Calculated properties

With r²SCAN, we obtain for ScCo2NiC (P4/mmm) a CIELAB lightness L* of 73, a CIELAB a* (+ red, − green) of 0.00, a CIELAB b* of 1 and a colour coordinate C* (CIELAB) of 1.
With r²SCAN+rVV10, we obtain for LaPtSb (P3m1) a CIELAB lightness L* of 70, a CIELAB a* (+ red, − green) of -2, a CIELAB b* of -3 and a colour coordinate C* (CIELAB) of 4.